When CdO₁₀P₂Sn₂ (P2₁/c, No. 14) is calculated with HSE06, the theoretical min. direct gap is 4.41 eV and the theoretical band gap including spin-orbit coupling is 4.40 eV.
We ran r2SCAN on InN₂Ta (P4/nmm, No. 129) and found that its formation energy from the elements is -0.52 eV atom⁻¹.
When AgAuO₂ (P2₁/c, No. 14) is calculated with G0W0 with spin-orbit coupling, the theoretical E_gap is 1.62 eV.
When Co₂OsSbSc₁₂Si₂ (Immm, No. 71) is calculated with r2SCAN, the mass per unit volume is 4.67 g/cc and the cohesive energy (E_coh) is 4.86 eV atom⁻¹.